First-principles data

| Crystal | Space group | Method | Average volume per atom [Å3/atom] |
|---|---|---|---|
| tetragonal TaInPb2O6 | P4/mmm, tetragonal | MACE-MPA-0 (machine-learned potential) | 14.3 |
| monoclinic GaCo2CuO4 | C2/m, monoclinic | DFT (LDA) | 9.7 |